Computed values

| Crystal | Symmetry | Case | Theory | Remark | Result |
|---|---|---|---|---|---|
| fcc Ir | No. 225 | Au_Ir | DFT-PBEsol | this method missed its lab check | change in formation energy at a hydrostatic volume change of -1.5% 97 meV; change in formation energy at a hydrostatic volume change of +1.5% -98 meV; change in formation energy at -2% biaxial strain in the (111) plane 170 meV; change in formation energy at +2% biaxial strain in the (111) plane -217 meV; change in formation energy at -1% strain under uniaxial stress along [100] 25 meV; change in formation energy at +1% strain under uniaxial stress along [100] -31 meV |
| sinoite (Si2N2O) | - | Va_Si-H_i associate, ground-state configuration in each charge state | DFT-HSE06 | the supercell may bias an open shell's anisotropy; not checked against measurements | change in formation energy at a hydrostatic volume change of -1.5% (charge -2, Fermi level at the valence band top) 95 meV; change in formation energy at a hydrostatic volume change of +1.5% (charge -2, Fermi level at the valence band top) -100 meV; change in formation energy at -2% biaxial strain in the (001) plane (charge -2, Fermi level at the valence band top) 152 meV; change in formation energy at +2% biaxial strain in the (001) plane (charge -2, Fermi level at the valence band top) -249 meV; change in formation energy at -1% strain under uniaxial stress along [100] (charge -2, Fermi level at the valence band top) 65 meV; change in formation energy at +1% strain under uniaxial stress along [100] (charge -2, Fermi level at the valence band top) -84 meV |
| diamond cubic Si | - | Va_Si-H_i associate, ground-state configuration in each charge state | DFT-HSE06 | the spin is unsure | change in formation energy at a hydrostatic volume change of -1.5% (charge -1, Fermi level at the valence band top) -84 meV; change in formation energy at a hydrostatic volume change of +1.5% (charge -1, Fermi level at the valence band top) 60 meV; change in formation energy at +2% biaxial strain in the (001) plane in the most favourable orientation (charge -1, Fermi level at the valence band top) -131 meV; change in formation energy at -1% strain under uniaxial stress along [110] in the most favourable orientation (charge -1, Fermi level at the valence band top) -141 meV; change in formation energy at +1% strain under uniaxial stress along [110] in the most favourable orientation (charge -1, Fermi level at the valence band top) -47 meV |
| InGaZnO4 | No. 10 | Li_Zn-H_i associate, no cation disorder, lowest-energy defect geometry at each charge | DFT-HSE06 | not checked against measurements | change in formation energy at a hydrostatic volume change of -1.5% (charge 0) -5 meV; change in formation energy at a hydrostatic volume change of +1.5% (charge 0) -4 meV; change in formation energy at -2% biaxial strain in the (001) plane (charge 0) -76 meV; change in formation energy at +2% biaxial strain in the (001) plane (charge 0) 42 meV; change in formation energy at -1% strain under uniaxial stress along [100] (charge 0) -4 meV; change in formation energy at +1% strain under uniaxial stress along [100] (charge 0) 1 meV |
| 4H-SiC | - | As_Si-F_i associate, ground-state configuration in each charge state | DFT-HSE06 | the pair may not be bound; not checked against measurements | change in formation energy at a hydrostatic volume change of -1.5% (charge +2, Fermi level at the valence band top) 264 meV; change in formation energy at a hydrostatic volume change of +1.5% (charge +2, Fermi level at the valence band top) -256 meV; change in formation energy at -2% biaxial strain in the (001) plane (charge +2, Fermi level at the valence band top) 400 meV; change in formation energy at +2% biaxial strain in the (001) plane (charge +2, Fermi level at the valence band top) -42 meV; change in formation energy at -1% strain under uniaxial stress along [100] in the most favourable orientation (charge +2, Fermi level at the valence band top) 180 meV; change in formation energy at +1% strain under uniaxial stress along [100] in the most favourable orientation (charge +2, Fermi level at the valence band top) 25 meV |
| monoclinic ZrO2 | P21/c | C on O's site, in its lowest form at each charge | DFT-HSE06 | the supercell may bias an open shell's anisotropy; not checked against measurements | change in formation energy at a hydrostatic volume change of -1.5% (charge +3, Fermi level at the valence band top) -24 meV; change in formation energy at a hydrostatic volume change of +1.5% (charge +3, Fermi level at the valence band top) -36 meV; change in formation energy at -2% biaxial strain in the (001) plane (charge +3, Fermi level at the valence band top) -83 meV; change in formation energy at +2% biaxial strain in the (001) plane (charge +3, Fermi level at the valence band top) -165 meV; change in formation energy at -1% strain under uniaxial stress along [100] (charge +3, Fermi level at the valence band top) -59 meV; change in formation energy at +1% strain under uniaxial stress along [100] (charge +3, Fermi level at the valence band top) 45 meV |
| monoclinic Ga2O3 | - | Sc_Ga, ground-state configuration in each charge state | DFT-HSE06 | not checked against measurements | change in formation energy at a hydrostatic volume change of -1.5% (charge 0) 105 meV; change in formation energy at a hydrostatic volume change of +1.5% (charge 0) -102 meV; change in formation energy at -2% biaxial strain in the (001) plane (charge 0) 203 meV; change in formation energy at +2% biaxial strain in the (001) plane (charge 0) -207 meV; change in formation energy at -1% strain under uniaxial stress along [100] (charge 0) 25 meV; change in formation energy at +1% strain under uniaxial stress along [100] (charge 0) -24 meV |
| bixbyite In2O3 | No. 206 | Os_In, ground-state configuration in each charge state | DFT-HSE06 | the supercell may bias an open shell's anisotropy; not checked against measurements | change in formation energy at a hydrostatic volume change of -1.5% (charge +1, Fermi level at the valence band top) -81 meV; change in formation energy at a hydrostatic volume change of +1.5% (charge +1, Fermi level at the valence band top) 79 meV; change in formation energy at -2% biaxial strain in the (001) plane in the most favourable orientation (charge +1, Fermi level at the valence band top) -102 meV; change in formation energy at +2% biaxial strain in the (001) plane in the most favourable orientation (charge +1, Fermi level at the valence band top) 95 meV; change in formation energy at -1% strain under uniaxial stress along [110] in the most favourable orientation (charge +1, Fermi level at the valence band top) -20 meV; change in formation energy at +1% strain under uniaxial stress along [110] in the most favourable orientation (charge +1, Fermi level at the valence band top) 9 meV |